hexagonal Hf2S (10-12)/hexagonal Ru (10-10) interface, fit 3 / r²SCAN+rVV10 / interfacial work of separation: 4.58 J m⁻² / minimum distance across the interface d_min: 2.42 Å / contact potential across the interface: -0.967 eV
B2 NdHg (110)/monoclinic Ta6S (10-1) interface / r²SCAN+rVV10 / interfacial work of separation: 2.64 J m⁻² / minimum distance across the interface d_min: 2.79 Å / contact potential across the interface: -0.491 eV
D8m V5Si3 (100)/tetragonal TiAl3 (101) interface / r²SCAN+rVV10 / interfacial work of separation: 3.86 J m⁻² / minimum distance across the interface d_min: 2.44 Å / contact potential across the interface: -0.502 eV
P21/c XeF4(11-1) on P63/mmc MoSe2(0001), fit 2 / r²SCAN+rVV10 / interfacial work of separation: 0.198 J m⁻² / minimum distance across the interface d_min: 3.00 Å / interface dipole (ID): 0.202 eV
hexagonal YGa2 (0001)/trigonal HfS2 (0001) interface / r²SCAN+rVV10 (remark: this method failed a lab check: work of separation) / interfacial work of separation: 2.10 J m⁻²
L12-ordered CuAu3 (110)/orthorhombic CaAg (001) interface / r²SCAN+rVV10 / interfacial work of separation: 2.67 J m⁻² / minimum distance across the interface d_min: 2.73 Å / contact potential across the interface: 1.93 eV
pyrite-type PdSb2 (100)/face-centered cubic Au (100) interface / r²SCAN+rVV10 / interfacial work of separation: 1.69 J m⁻² / minimum distance across the interface d_min: 2.69 Å / contact potential across the interface: -0.556 eV
cubic LaPd3 (111)/face-centered cubic Ag (111) interface / r²SCAN+rVV10 / interfacial work of separation: 2.39 J m⁻² / minimum distance across the interface d_min: 2.84 Å / contact potential across the interface: -0.914 eV
cubic MgRh2O4 (110)/cubic Mg3P2 (110) interface / r²SCAN+rVV10 / interfacial work of separation: 3.08 J m⁻² / minimum distance across the interface d_min: 1.97 Å / interface dipole (ID): 0.0168 eV
half-Heusler NdPdBi (110)/cubic PbSe (110) interface, fit 2 / r²SCAN+rVV10 / interfacial work of separation: 1.15 J m⁻² / minimum distance across the interface d_min: 2.66 Å / interface dipole (ID): -0.440 eV
Fd-3m LiGa(110) on Pnma ZrPtGe(001) / r²SCAN+rVV10 / interfacial work of separation: 2.60 J m⁻² / minimum distance across the interface d_min: 2.43 Å / contact potential across the interface: -1.16 eV
tetragonal Bi2OS2 (001)/rhombohedral La4Ti3O12 (10-14) interface / r²SCAN+rVV10 / interfacial work of separation: 0.701 J m⁻² / minimum distance across the interface d_min: 2.27 Å / interface dipole (ID): 0.198 eV
P-4m2 InGaP2(100) [zincblende (110)] on P4mm BaTiO3(110) / r²SCAN+rVV10 / interfacial work of separation: 1.20 J m⁻² / minimum distance across the interface d_min: 1.97 Å / interface dipole (ID): 2.02 eV
cubic AgBr (100)/cubic BaSnO3 (100) interface / r²SCAN+rVV10 / interfacial work of separation: 1.07 J m⁻² / minimum distance across the interface d_min: 2.70 Å / interface dipole (ID): 0.893 eV
NaCl-type LaBi (100)/cubic Laves phase YRh2 (100) interface / r²SCAN+rVV10 / interfacial work of separation: 1.99 J m⁻² / minimum distance across the interface d_min: 2.58 Å / contact potential across the interface: -0.487 eV
Pca21 PtGeSe(010) on F-43m ZnTe(100) / r²SCAN+rVV10 / interfacial work of separation: 0.687 J m⁻² / minimum distance across the interface d_min: 2.55 Å / interface dipole (ID): 0.530 eV